When oxygen interstitial defect in amorphous In-Ga-Zn oxide of metal composition In:Ga:Zn = 2:1:2 (site hosting a peroxide anion at net defect charge 0, cation–O distances 1.95 Å (Zn) and 2.14 Å (In) for one atom, 2.17 and 2.34 Å (both In) for the other, electron chemical potential at the CBM, ½O2 reference state) is calculated with HSE (remark: a learned potential made the glass; not checked against measurements, and a related check on crystals missed; one site in one model), the E_form, charge state -2 is -0.37 eV.